The (10-10) surface of MnIr3Al2 (P-3m1) (14.7 Å film) was studied in MACE-MPA-0 (machine-learned potential), where its surface energy equals 2.3 J/m². Within MACE-MPA-0 (machine-learned potential), AuBaO2(11-20) (P6_3/mmc, no. 194) (slab thickness = 4.2 Å) is found to have a surface energy of 0.3 J/m². Within HSEsol, CuAu5(10-10) (P-62m, no. 189) (slab thickness = 12.7 Å) (remark: doubtful: it includes the strain energy of another functional's geometry) is found to have a surface energy of 1.2 J/m². The (001) surface of SrPtIn (P213) (3.5 Å film) was studied in HISS (remark: doubtful: it includes the strain energy of another functional's geometry), where its surface energy equals 0.8 J/m². InLa3Ge(110) (Fmmm, no. 69) (slab thickness = 8.7 Å) was studied in r²SCAN, where its surface energy equals 1.1 J/m². Within WC, InSeO3F(001) (P-1, no. 2) (slab thickness = 13.1 Å) (remark: doubtful: it includes the strain energy of another functional's geometry) is found to have a surface energy of 0.4 J/m². PtMgBaGe2(100) (I-4m2, no. 119) (slab thickness = 6.6 Å) was studied in r²SCAN, where its surface energy equals 0.9 J/m². Ag3Pt2Sc3(10-10) (P-62m, no. 189) (slab thickness = 12.5 Å) was studied in r²SCAN, where its surface energy equals 1.8 J/m². Within r2SCAN+rVV10, the (001) surface of MnAu6Ag2 (C2/m) (16.4 Å film) (remark: doubtful: it includes the strain energy of another functional's geometry) is found to have a surface energy of 1.5 J/m². Within r²SCAN, the (101) surface of MoNi4 (I4/m) (11.9 Å film) is found to have a surface energy of 3.0 J/m². Within PET-OMat-S (machine-learned potential), the (010) surface of La2CoAg (P21/m) (8.9 Å film) is found to have a surface energy of 0.6 J/m². BaSe3(001) (Cmcm, no. 63) (slab thickness = 14.6 Å) was studied in LDA (remark: doubtful: it includes the strain energy of another functional's geometry), where its surface energy equals 0.3 J/m².